r2SCAN ΔSCF on r2SCAN+rVV10 geometries predicts that a surface Zn atom (bonded to 4 O; 1.3 Å below the adsorbate-free surface's top heavy atom; Zn-O 1.95 to 2.11 Å; one of 2 alike) beside the adsorbed product of the step O-H* + O-GaMe2* → (O)2GaMe* + CH4 (earlier: GaMe3 binds at O-H and loses Me as CH4) on hydroxyl-terminated wurtzite ZnO(0001) with bridging OH at a surface density of 5.6 nm⁻² (coverage 0.92 × 10¹⁴ cm⁻²) (remark: its lab check passed, but had no case like this; the slab has an unscreened polarization field; the product may have lower forms) has a final-state contribution to the Zn 2p3/2 core-level shift relative to the substrate peak of 0.20 eV.